When Hf on Al's site paired with one Al vacancy in Al3Hf (I4/mmm) (D022 structure) is calculated with r²SCAN (remark: not checked against measurements; its lowest form is Hf vacancy plus 2 × Hf on Al's site), the saddle-point volume minus initial-state volume for a basal-plane jump is 5.8 Å^3, the Vineyard attempt frequency in the basal plane is 11 THz and the unstable-mode frequency (magnitude) at the saddle point for a jump in the ab plane is 4.0 THz.